{"formula": "TiN (titanium(III) nitride)", "sg": "Fm-3m, No. 225", "case": "isolated 1.06 nm thick (100) slab, 5 atomic layers, with 5.6 H atoms/nm² adsorbed in an ordered layer on the top face, 300 K, current along [001]", "xc": "PBEsol on rescaled r2SCAN geometries", "remark": "not checked against measurements", "width-normalised ballistic conductance for a chemical potential shift of -0.2 eV [G₀/nm]": 12.4, "width-normalised ballistic conductance for a chemical potential shift of -0.1 eV [G₀/nm]": 13.0, "width-normalised ballistic conductance for a chemical potential shift of +0.1 eV [G₀/nm]": 14.9, "width-normalised ballistic conductance for a chemical potential shift of +0.2 eV [G₀/nm]": 15.4}
{"formula": "W (wolfram)", "sg": "Im-3m, No. 229", "case": "isolated 1.12 nm thick (110) slab, 5 atomic layers, with 7 F atoms/nm² adsorbed in an ordered layer on the top face, 300 K, current along [001]", "xc": "r2SCAN", "remark": "not checked against measurements", "width-normalised ballistic conductance for a chemical potential shift of -0.2 eV [G₀/nm]": 13.6, "width-normalised ballistic conductance for a chemical potential shift of -0.1 eV [G₀/nm]": 13.8, "width-normalised ballistic conductance for a chemical potential shift of +0.1 eV [G₀/nm]": 14.9, "width-normalised ballistic conductance for a chemical potential shift of +0.2 eV [G₀/nm]": 15.6}
{"formula": "Au (gold)", "sg": "Fm-3m, No. 225", "case": "isolated 0.71 nm thick (111) slab, 3 atomic layers, with 6.8 N atoms/nm² adsorbed in an ordered layer on the top face, 300 K, current along [1-21]", "xc": "RPBE on rescaled r2SCAN geometries", "remark": "not checked against measurements", "ballistic-limit G/W [G₀/nm]": 5.19, "ballistic conductance per unit area [×10¹⁵ S/m²]": 0.553, "specific ballistic conductance (G/A) divided by its bulk value": 0.661, "conductivity relative to bulk at the same constant relaxation time": 0.341, "ballistic conductance ratio G/G_clean (same crystallographic direction)": 0.637}
{"formula": "Nb₃Al (triniobium aluminide)", "sg": "Pm-3n, No. 223", "case": "isolated 1.01 nm thick (110) slab, 11 atomic layers, both faces Nb-terminated and cut 0.92 Å above the next Al layer, 300 K, current along [001]", "xc": "RPBE on rescaled r2SCAN geometries", "remark": "not checked against measurements; functionals differ widely on its moments", "width-normalised ballistic conductance for a chemical potential shift of -0.2 eV [G₀/nm]": 6.04, "width-normalised ballistic conductance for a chemical potential shift of -0.1 eV [G₀/nm]": 6.68, "width-normalised ballistic conductance for a chemical potential shift of +0.1 eV [G₀/nm]": 6.12, "width-normalised ballistic conductance for a chemical potential shift of +0.2 eV [G₀/nm]": 4.31}